Compound; System; Theory; Remark; ¹¹⁵In NQCC (C_Q) [MHz]; ηQ
non-crystalline In–Ga–Zn oxide with [In]:[Ga]:[Zn] = 2:1:1; "In atom (with a share of the trapped electrons; neighbours O at 2.18, 2.27, 2.27, 2.30 and 2.37 Å; nearest metal In at 3.07 Å; 2.76 Å from the defect) at interstitial H (charge -1; as a hydroxyl; nearest metals Ga at 2.5 Å, Ga at 2.6 Å, In at 2.8 Å, Ga at 3.1 Å and Ga at 3.1 Å)"; HSE06 on r2SCAN geometries; "such values missed their lab check, which had only other elements; a learned potential made the glass; it may ionize in a larger cell; metals trap two of the electrons, and in HSE06 such forms are almost never as stable as charge +1; includes a lasting rearrangement of the glass"; -184; 0.23